First-principles data

r2SCAN+rVV10 run on Fe3As (Pm-3m, No. 221) (remark: doubtful) finished: lowest q = 0 optical phonon frequency ν_opt (minus sign if imaginary) = 183.0 cm-1